ab initio molecular dynamics (r2SCAN, at a learned potential's melting point) gives intermetallic Hf₄TcZn₃ [P4/mmm] a volume of the crystal at the calculated melting point, by ab initio dynamics of 18.56 Å³ per atom.